DFT results

MPB, on r²SCAN with the gap of HSE06 run on BaSr2TiO5 (#130) finished: min. wavelength for anomalous dispersion (negative β2) in a waveguide = 643 nm
r2SCAN run on ErNiZnSi2 (#119) finished: crystallographic density Dx = 7.51 g/cm3, energy above the lowest-energy combination of other phases = 29 meV atom⁻¹, density of states at the Fermi level = 0.21 per eV per atom